Calculated properties

Formula; Symmetry; Case; Functional; Result; expt.
rhombohedral thallium tin trichloride (TlSnCl₃); R3c; neutral antisite Sn on the Tl sublattice, 30 atoms/cell; DFT (r2SCAN); "total spin moment ms of the cell 1 μ_B; largest local magnetic moment (spin contribution) 0.322 μ_B"; -
orthorhombic barium zincate (BaZnO₂); Pna2₁; (010) slab, 11.0 Å thick layer; HSE12; electron affinity 0.95 eV; -
polar orthorhombic hafnium oxide; Pca2₁; -; N12-SX; "calculated maximum bandgap in the neighbourhood of the Fermi energy 6.286 eV; calculated energy gap between occupied and unoccupied states 6.286 eV"; HfO2 (amorphous): band gap 5.7 eV (electron energy loss spectroscopy)
tetragonal ordered BeSn₀.₅Si₀.₅As₂; I4̄; -; hybrid DFT (HSE06); directionally averaged hole effective mass (harmonic mean) 0.208 m_0; -